First-principles data

O at the asymmetric 61.9° grain boundary (1 -5 5)/(-7 -1 1) (Σ17) in fluorite CoSi2, lowest arrangement found, 3.96 solute atoms per nm² by r2SCAN (remark: not checked against measurements; the solute changed the boundary's structure; a lower structure may exist) -> segregation energy from its most stable site in bulk CoSi2 (negative if bound) (mean per solute atom) -1.83 eV